Formula, Symmetry, Theory, E_form [eV per atom]
BiInZnTe, No. 160, LDA, -0.04